Calculated properties

Sn₂Ge₂S₃Se (Cm), -2% isotropic strain within the (001) plane by PBEsol -> softest optical mode frequency at q = 0 (negative if unstable) 31.05 cm-1
RhMo₇ (P4/mmm) by PBEsol -> softest optical mode frequency at q = 0 (negative if unstable) 83.65 cm-1
YAl₅ (P4/mmm) by PBEsol -> softest optical mode frequency at q = 0 (negative if unstable) 119.8 cm-1
CdPtF₆ (R3̄) by LDA -> softest optical mode frequency at q = 0 (negative if unstable) 117.9 cm-1, mean electronic dielectric constant ε∞ 3.219, zero-frequency electronic refractive index (directional average) 1.794, optical birefringence (extraordinary minus ordinary) 0.056
Fe₃SnGe₂ (P6/mmm), -1.5% strain along [112̄0], no Poisson relaxation by PBEsol -> softest optical mode frequency at q = 0 (negative if unstable) 86.73 cm-1
Ir4Ni (R-3m), -3% biaxial strain in the (0001) plane, other dimensions held by PBEsol -> softest optical mode frequency at q = 0 (negative if unstable) 72.96 cm-1
SrAl2Te2Se2 (Pnc2) by r²SCAN -> softest optical mode frequency at q = 0 (negative if unstable) 40.63 cm-1, mean electronic dielectric constant ε∞ 5.572, zero-frequency electronic refractive index (directional average) 2.361
L21 AlPd₂Zr, +1% isotropic strain within the (001) plane by HSE06 -> softest optical mode frequency at q = 0 (negative if unstable) 42.06 cm-1
AgMgCsS₂ (Cmme), +1.5% isotropic strain within the (010) plane by HISS+SOC -> softest optical mode frequency at q = 0 (negative if unstable) 23.53 cm-1
MnFeB2 (Amm2), +4.5% biaxial strain in the (001) plane by r²SCAN (remark: doubtful) -> softest optical mode frequency at q = 0 (negative if unstable) 185.5 cm-1
TaNb3Ni2 (Amm2), -1.6% biaxial strain in the (100) plane by PBEsol -> softest optical mode frequency at q = 0 (negative if unstable) 117.9 cm-1
AlNb₂TiC₃ (R3m) by MACE-MPA-0 (machine-learned potential) -> softest optical mode frequency at q = 0 (negative if unstable) 76.33 cm-1
Ga₂Cd₂S₅ (P3̄m1) by LDA -> softest optical mode frequency at q = 0 (negative if unstable) 39.23 cm-1
SnCuNb₂ (P4/mmm) by HSE06 -> softest optical mode frequency at q = 0 (negative if unstable) 133.2 cm-1
PtMoNbTi (F4̄3m), lattice fixed to that of TiNbMoCo by BEEF-vdW -> softest optical mode frequency at q = 0 (negative if unstable) 173.8 cm-1
CuCdTeF (P4/nmm) by PET-MAD-S 1.6 (machine-learned potential) -> softest optical mode frequency at q = 0 (negative if unstable) 27.74 cm-1
SrMg2Ti2O7 (Imm2), at 8 GPa by r²SCAN -> softest optical mode frequency at q = 0 (negative if unstable) -103.8 cm-1, mean electronic dielectric constant ε∞ 4.764, zero-frequency electronic refractive index (directional average) 2.183
barium azide (BaN₆) (Fddd) by B3LYP+SOC -> softest optical mode frequency at q = 0 (negative if unstable) 61.47 cm-1
AlPd₂Ta (P4/mmm), +1% isotropic strain within the (001) plane by HISS+SOC -> softest optical mode frequency at q = 0 (negative if unstable) 119.2 cm-1
Ca₂Ba₂SiGeSe₈ (Pm) by MACE-MPA-0 (machine-learned potential) -> softest optical mode frequency at q = 0 (negative if unstable) -51.22 cm-1
RuFrF₆ (R3̄) by PBEsol (remark: doubtful: two programs disagree under PBEsol) -> softest optical mode frequency at q = 0 (negative if unstable) 37.20 cm-1
Ta2O5 (Fdd2), on the lattice of V2O5 by PBEsol -> softest optical mode frequency at q = 0 (negative if unstable) 56.19 cm-1, mean electronic dielectric constant ε∞ 3.674, zero-frequency electronic refractive index (directional average) 1.917; vs measured: unstrained Ta2O5 (phase not stated): electronic permittivity 4.84 (refractive index squared), refractive index 2.27 (at 488 nm)
AuZr (P4/nmm) by PBEsol -> softest optical mode frequency at q = 0 (negative if unstable) 93.19 cm-1
Zn2ScNO2 (Cmc21) by PBEsol -> softest optical mode frequency at q = 0 (negative if unstable) 116.5 cm-1, mean electronic dielectric constant ε∞ 5.189, zero-frequency electronic refractive index (directional average) 2.278